HSE gives Ba2ZrTiO6 (P4/mmm) (+2.4% biaxial strain in the (001) plane, other dimensions held) (remark: doubtful: it includes the strain energy of another functional's geometry) an energy relative to the unstrained cell of 13.41 meV/atom.